DFT results

| compound | space group | system | method | remark | ionisation energy [eV] |
|---|---|---|---|---|---|
| As$_2$Se$_3$ | R-3m, No. 166 | sheet, 1 layer | HSE06+D3(BJ) | - | 5.65 |
| thortveitite-type Mg$_2$As$_2$O$_7$ | - | (110) slab, 5.1 Å film | DFT (r2SCAN) | doubtful: the cells may differ in a second way, such as a distortion that only some of them made, so their differences needn't come from the stated change | 8.05 |